DFT results

With PBEsol, we obtain for NiS (space group P42/mmc) a formation energy of -0.39 eV per atom. Experimentally, NiS (millerite, R3m) has a formation enthalpy of -82 kJ/mol (298.15 K).